Calculated properties

LiF (lithium fluoride) in Fm-3m ((110)-plane biaxial strain: +1.6%) was studied in DFT-r2SCAN, where its total energy per atom referenced to zero strain equals 1.767 meV/atom and its mean in-plane stress (negative in compression) equals 2.906 GPa.